First-principles data

Task: estimate the DFT-HSE06 result for tetragonal La6Sn3N2 in I4/mmm, no. 139.
Answer: density 6.16 g/cm³ and energy above competing phases 2 meV/atom